First-principles data

When NbZr2Hf2N5 in R-3m is calculated with HSE, the volume is 11 Å³ per atom.

We ran rev-vdW-DF2 on Nb2SnMoSe8 in Pmm2 and found that its volume is 23 Å³ per atom.